Simulation summary

HSE06 gives Ba4SbTe2Cl (I4/mmm) a ρ of 4.705 g/cc, a mean nearest-neighbour distance of 3.449 Å, an a of 6.956 Å, a c-axis length of 14.03 Å and a Ba-site bond length averaged over the 6 nearest neighbours of 3.488 Å.